DFT results

1. O$_{5}$Ti$_{2}$V (Cmcm): r2SCAN+U B$_{0}$ 190 GPa
2. CaNi$_{4}$P$_{3}$ (P4/mmm): r²SCAN formation energy -0.76 eV atom⁻¹
3. Tl4TeSe3 (C2/c): HSE theoretical direct gap E$_{g}$^dir 0.67 eV, theoretical E$_{g}$^SOC 0.55 eV
4. Fe$_{3}$GaSn$_{2}$(10$\bar{1}$0) (P6/mmm): r²SCAN surface energy per unit area 1.26 J m-2
5. Cs$_{3}$H$_{7}$Mg$_{2}$ (P2$_{1}$/m), reaction: emptying_H2: the RPA on a reaction (on r2SCAN's orbitals, with some energies from r2SCAN) (remark: from its rivals) average H$_{2}$ desorption energy for complete release (RPA) 1.22 eV per molecule
6. L10 iron platinum (P4/mmm): r2SCAN+DMFT at 600 K with a fixed double counting share of the density of states projected onto magnetic ions at the poorer gap edge in dynamical mean-field theory (0 if there is no gap or a wide band sets it) 0.00 %
7. CuGa$_{2}$Li$_{6}$(10$\bar{1}$4) (R$\bar{3}$m): r²SCAN workfunction 2.89 eV
8. Tm$_{3}$Zr (P6$_{3}$/mmc): r²SCAN (remark: 4f moments left out) largest atomic magnetic moment 0.61 μ_B, saturation magnetization 0.17 T, magnitude of the spin polarisation P at the Fermi energy 48 %, lowest energy among non-FM spin configurations, referenced to FM 7 meV per magnetic atom
9. BiMg$_{2}$Rh$_{3}$ (P$\bar{3}$m1): r²SCAN net spin moment 0.00 μB per atom
10. Cs2LiYBr6 (Fm-3m): r2SCAN+rVV10 mean atomic volume 32.9 Å³/atom
11. Cd2OTe (I-42d), (101) surface: r2SCAN+rVV10 surface energy per unit area 0.56 J m-2
12. rankinite (tricalcium disilicate): r²SCAN G 48 GPa, E-modulus 123 GPa